Computed values

## Y6Zn2In (space group Immm)
r²SCAN results
hyperbolic bandwidth: 0.00 eV
interband ε_2 averaged over 800–2500 nm: 38

## Mg4Cu3 (space group P6/mmm)
r²SCAN results
hyperbolic bandwidth: 0.00 eV
interband ε_2 averaged over 800–2500 nm: 64